Simulation summary

Calculations on 12.5 cat% Al-doped polar orthorhombic HfO2 (Pca21) with charge-compensating vacancies on 3.12% of the oxygen sites and dopants sequentially filling neighboring cation layers perpendicular to the c axis (Hf28Al4O62 simulation cell under stress-free conditions, homogeneous 180° switching through the Pbcm structure with oxygen crossing the metal-atom planes) with HSE06 on r2SCAN+rVV10 geometries (remark: not checked against measurements) yield a switching barrier of 145.3 meV per formula unit.
With r2SCAN+rVV10, we obtain for Ir_2/MgO(100) (clean surface) (lowest total energy among the structures sampled, no cluster-surface reaction) (remark: this method missed its lab check) a binding energy per atom against isolated adatoms (positive if bound) of 1.24 eV, an energy to detach one atom as an isolated adatom of 2.49 eV, an energy per atom relative to the bulk metal of 4.25 eV and a binding energy per atom against free atoms (positive if bound) of 3.33 eV.
Calculations on the Br_{O} defect in cubic In2O3 with HSE06 + a hydrogenic model with r2SCAN's band mass (remark: the host's gap may be too narrow; this method missed its lab check) yield a transition level above valence band (+1/0) of 2.58 eV and a transition level below conduction band (+1/0) of 0.03 eV.
With scalar-relativistic r2SCAN, we obtain for the Co–Pb pair (neutral atoms, isolated) (lowest-energy spin-unrestricted solution found) a net number of unpaired spins (0.8 Å apart) of 3, a net number of unpaired spins (0.9 Å apart) of 3, a net number of unpaired spins (1 Å apart) of 3, a net number of unpaired spins (1.1 Å apart) of 3, a net number of unpaired spins (1.2 Å apart) of 3 and a net number of unpaired spins (1.3 Å apart) of 1.
Calculations on Mn at the fcc Cu Σ27(115)[1-10] symmetric tilt grain boundary (one Cu atom replaced by solute per 1.00 nm² of GB, 2.0 Å from the boundary plane) with r²SCAN (remark: this method missed its lab check) yield a segregation energy from a substitutional site in bulk Cu (negative if bound) of -0.05 eV.
Calculations on the activated complex of the gas-phase reaction in which Si2H6 silylates GaF3 to yield Ga(SiH3)F2 and SiH3F (singlet pathway) with ωB97X-D3(BJ) yield a Si-F distance (forming bond) of 1.86 Å and a Si-F Mayer bond order (forming bond) of 0.55.
Calculations on the Se–Pd pair (neutral atoms, isolated) (lowest-lying state found, classical elastic scattering, repulsive part of the interaction, Se initially at rest, vs. Pd lab kinetic energy) with scalar-relativistic r2SCAN (remark: not checked against measurements) yield a nuclear stopping cross section (at 235 eV) of 509 eV Å², a nuclear stopping cross section (at 704 eV) of 1000 eV Å², a nuclear stopping cross section (at 2348 eV) of 1850 eV Å² and a nuclear stopping cross section (at 7043 eV) of 2910 eV Å².
With scalar-relativistic r2SCAN, we obtain for the Nb–Au pair (neutral atoms, isolated) (μ < 0 if Au is δ−, lowest-energy electronic solution found) a dipole moment (0.8 Å apart) of -4.46 D, a dipole moment (0.9 Å apart) of -4.35 D, a dipole moment (1 Å apart) of -4.62 D, a dipole moment (1.1 Å apart) of -4.97 D, a dipole moment (1.2 Å apart) of -5.29 D and a dipole moment (1.3 Å apart) of -5.61 D.
With PBEsol at r2SCAN's lattice, we obtain for the P_{Al} defect in alpha-Al2O3 (C3 geometry, q = +2) a mean distance from P to 3 O neighbours (for the defect's P) of 1.695 Å.
Calculations on the product complex of the gas-phase protolysis HfF4 + HCl → HfClF3 + HF (singlet) with ωB97X-D3(BJ) yield a H-F distance (bond that the reaction forms) of 0.95 Å and a H-F Mayer bond order (bond that the reaction forms) of 0.89.
With r2SCAN+rVV10, we obtain for one K atom on free-standing monolayer h-BN with a six-atom hole (one ring) (remark: this method missed its lab check) a binding energy (at its deepest site, against the free atom, positive if bound) of 3.37 eV, an energy relative to bulk K (at its deepest site) of -2.44 eV and an energy relative to an adatom on the pristine sheet (at its deepest site) of -3.17 eV.
With RPBE, we obtain for CO adsorbed on Ir(111), with a quarter layer of O in fcc hollows (2×2) (coverage 0.98 per nm², intact) a shortest bond from adsorbate C to surface Ir of 1.85 Å.
Calculations on Y,Ta-codoped polar orthorhombic ZrO2 (Pca2₁) with 6.25% Y and 6.25% Ta on the cation sites ((001) layer under equibiaxial strain of -2%, one Zr28Y2Ta2O64 special quasi-random cell, domain-wall-free polarization reversal through the tetragonal phase) with r2SCAN+rVV10 yield a mean travel of the anions relative to the cations of 0.602 Å and an effective charge of an anion over its travel of -2.05 e.
Calculations on CHC(ads) → C2(ads) + H(ads) on hexagonal MoSi2(10-11) (Si termination) with harmonic transition-state theory on r2SCAN+rVV10//rev-vdW-DF2 (remark: the same calculation in rev-vdW-DF2 missed its lab check on barriers; the barrier may be too low, as DFT didn't follow the whole path) yield a log10 of the forward rate constant in s⁻¹ (200 °C) of -4.8, a log10 of the forward rate constant in s⁻¹ (300 °C) of -1.6, a log10 of the forward rate constant in s⁻¹ (400 °C) of 0.7 and a log10 of the backward rate constant in s⁻¹ (300 °C, per site at unit coverages) of 6.2.
Calculations on the Se–Ag pair (neutral atoms, isolated) (lowest state found, referenced to the free atoms) with scalar-relativistic PBE0 (remark: not checked against measurements) yield an interaction energy (0.7 Å apart) of 762.5 eV, an interaction energy (0.8 Å apart) of 470.7 eV, an interaction energy (0.9 Å apart) of 291.0 eV, an interaction energy (1 Å apart) of 178.3 eV, an interaction energy (1.1 Å apart) of 110.0 eV and an interaction energy (1.2 Å apart) of 68.66 eV.
With r2SCAN+rVV10, we obtain for a vacancy of O at the head-to-tail 90° domain wall on (101) in tetragonal PbTiO3 (defect charge +2, position (0, 0.5, 0.5) in the cell of the nonpolar reference structure, wall area per defect 89 Å²) (remark: not checked against measurements; the periodic cell distorts the wall's potential step; uncorrected for its images' field, which can attract the wall; a lower bound) a highest overall climb for the wall to pass the defect (easier direction) of 0.107 eV and a highest overall climb for the wall to pass the defect (harder direction) of 0.373 eV.
Calculations on the prereaction complex for gas-phase formation of RuH(C6H6)(OH) from Ru(C6H6) and H2O by oxidative addition (OA) (triplet spin state) with ωB97M-V//ωB97X-D3(BJ) (ωB97X-V for some structures) (remark: not checked against measurements) yield an enthalpy at 298 K relative to the separated reactants of -47.5 kJ/mol.
With HSE, we obtain for the O_{N}–V_{N} pair in wurtzite AlN (P6_3mc) (charge -1, spin 1/2, about Cs symmetry, nucleus: Al with 4 N at 1.88 to 1.91 Å, 3.44 Å from the atom with the most spin, mean of 2 alike) (remark: the isotropic part lacks core polarization) a principal ²⁷Al hyperfine value (smallest in size) of 14.6 MHz, a principal ²⁷Al hyperfine value (middle in size) of 14.7 MHz and a principal ²⁷Al hyperfine value (largest in size) of 18.0 MHz.
Calculations on a substitutional Ga impurity at a lattice site 4.6 Å beneath the (110) surface of Nb with RPBE on rescaled rev-vdW-DF2 geometries (remark: the same calculation in rev-vdW-DF2 missed its lab check on pure metals) yield a substitution energy (Ga taken from gaseous GaH3 minus 3/2 H2, Nb returned to solid Nb) of -1.83 eV.
Calculations on an O atom (bonded to H and C) of intact adsorbed acetic acid on bare Ru(0001) slab (θ = 0.99 nm⁻²) with r2SCAN+rVV10 yield a bond length O-H of 1.01 Å, a bond length O-C of 1.31 Å and a height above the adsorbate-free surface's top heavy atom of 3.1 Å.
Calculations on a C atom (in C4H11OSi; bonded to 3 H and Si; one of 2 alike) of the adsorbed product of the step O-H* + SiMe3(OEt) → O-SiMe2(OEt)* + CH4 on OH-terminated amorphous SiO2 (4.1 OH nm⁻²) (θ = 0.69 nm⁻²) with PBEsol ΔSCF on r2SCAN+rVV10 geometries (remark: its lab check passed, but had no case like this; one small patch, and a learned potential made the glass; the surface is metastable, as it has a lower form; the product may have lower forms) yield a core-level C 1s binding energy (from the vacuum level of the adsorbate-free surface, calibrated to one measured line) of 289.87 eV.
With r2SCAN+rVV10, we obtain for the reaction [S]* + Ta(NMe2)5 → NMe2* + [S]Ta(NMe2)4 (Ta(NMe2)5 = pentakis(dimethylamido)tantalum) at a full inhibitor layer of butanethiol (bound by BuSH → C4H9* + S* + ½ H2; 2.7 per nm²) on W(110) (clean surface) (1.48 nm² of surface per supercell) a Bader charge of the reacting W atom at the transition state of 0.38 e, a Bader charge of the reacting S atom at the transition state of -0.93 e, a Bader charge of the reacting Ta atom at the transition state of 2.55 e and a Bader charge of the reacting N atom at the transition state of -1.16 e.
With r²SCAN, we obtain for an O atom (bonded to 2 In and 1 Ga; 3.25 Å from the defect) at interstitial H (charge +1; as a hydroxyl; nearest metals In at 2.5 Å, In at 2.7 Å, Zn at 2.7 Å, In at 2.9 Å and In at 3.1 Å) in amorphous 10:1:1 indium-gallium-zinc oxide (remark: not checked against measurements; a learned potential made the glass; without the cell's charged background, about 0.2 eV higher per unit of positive charge; with the core hole its sign may differ) an initial-state O 1s binding-energy shift (relative to its element's mean in the defect-free film) of 0.19 eV and an initial-state O 1s binding-energy shift (relative to the same atom without the defect) of 0.04 eV.
Calculations on the step SiH4* + Cl* → SiH3* + HCl* on Mo3Si(110) with Si termination with optB88-vdW//rev-vdW-DF2 (remark: the same calculation in rev-vdW-DF2 missed its lab check) yield an activation barrier from the separately adsorbed reactants of 1.36 eV.
With PBE0-D3(BJ)/SMD//B3LYP-D4 with 12 explicit outer waters, we obtain for the aqueous-phase conversion of [La(H2O)9]³⁺ to [La(C2O4)(H2O)6]⁺ by uptake of C2O4²⁻ and loss of 3 H2O (ligand, in any protonation state: oxalate) (remark: the same calculation in ωB97M-V/SMD missed its lab check; the method's mean absolute error on like measurements is 2.2 log units) a log10 of the binding constant at 25 °C of 9.3.
With GGA-PBEsol, we obtain for the Σ5 (310)[001] symmetric tilt GB in CsCl-type NiAl with Sn on Ni sites (solute coverage of 1.29 nm⁻²) (remark: not checked against measurements) a segregation energy from the same sort of site in bulk NiAl (negative if bound) (most stable site) of -1.79 eV.
Calculations on a dangling-bond center Ga2Al≡As• near the interface between Al2O3 and an As-terminated GaAs(001) substrate (1.0 Å into the GaAs from interface 2, the lower As-terminated (001) face of GaAs against Al2O3, total charge 0, reaction: As• + H2 → As-H + H) with r2SCAN + transition-state theory with a kT/h prefactor (remark: one path at one site in one model; the released atom ends up bonded, not free; not checked against measurements) yield a log10 of the zero-point-corrected forward rate per second (at 125 °C) of 7.6 and a log10 of the zero-point-corrected forward rate per second (at 400 °C) of 10.0.
With DD-PBE0 on HSE06 geometries, we obtain for the Ta_{i} defect in diamond cubic Si (charge 0, spin 1/2, about C3v symmetry, nucleus: Si with 4 Si at 2.32 to 2.48 Å and 1 Ta at 2.46 Å, 2.46 Å from the atom with the most spin, mean of 3 alike) (remark: sensitive to the k-mesh) a net spin on the atom (in its Voronoi cell) of 0.025 electrons.
With transition-state theory on r2SCAN+rVV10, we obtain for the reaction Ru(chd)(CO)3 → Ru(chd)(CO)2* + CO (Ru(chd)(CO)3 = tricarbonyl(1,3-cyclohexadiene)ruthenium) on TiN(111), with a full layer of O in the places of the next N, and H on one O in three (0.93 nm² cell, gas at 10 Pa) (remark: not checked against measurements) a Arrhenius activation energy of desorption of the gaseous product (250 °C) of 0.20 eV, a log10 of the prefactor of desorption of the gaseous product in s⁻¹ (250 °C) of 14.5 and a log10 of the rate constant of desorption of the gaseous product in s⁻¹ (250 °C) of 12.5.
With GGA-PBEsol, we obtain for Ru on Al's site in RhAl (Pm-3m) (remark: not checked against measurements; it's magnetic in only some functionals) a formation energy relative to that of Ru's most stable site (extreme Rh-rich limit, where a native defect costs no energy) of 1.29 eV, a formation energy relative to that of Ru's most stable site (extreme Al-rich limit, where a native defect costs no energy) of 4.97 eV and a formation energy relative to that of Ru's most stable site (chemical potentials midway between their two extremes) of 3.13 eV.
Calculations on the 180° domain wall parallel to (21-30) in MgS (wurtzite, P6_3mc) (IDB*, kink density 1 per 2.5 cells, wall displacement via kink migration, εxx = εyy = -3% with z along the polar axis) with HSE06 on r2SCAN+rVV10 geometries (remark: not checked against measurements) yield a wall energy of 110.6 mJ/m² and a barrier for the whole wall to move one step of 92.0 mJ/m².
With ωB97M-V//ωB97X-D3(BJ), we obtain for the gas-phase dissociation Ta(vinyl)Cl4⁺ (rearranged) → Ta(vinyl)Cl3⁺ + Cl (remark: not checked against measurements) a dissociation energy at 0 K of 1.74 eV.